{"compound": "platinum dialuminide (PtAl₂)", "space_group": "Fm3̄m, #225", "system": "fluorite-type structure, in biaxial tension in (111), equal strains in the plane, free along its normal", "method": "PBEsol", "remark": "past the first instability in r2SCAN", "mean in-plane Cauchy stress at a biaxial strain of 8% [GPa]": 14.3, "mean in-plane Cauchy stress at a biaxial strain of 10% [GPa]": 17.1, "mean in-plane Cauchy stress at a biaxial strain of 12% [GPa]": 19.4, "mean in-plane Cauchy stress at a biaxial strain of 14% [GPa]": 21.2, "mean in-plane Cauchy stress at a biaxial strain of 16% [GPa]": 22.4, "mean in-plane Cauchy stress at a biaxial strain of 18% [GPa]": 23.1}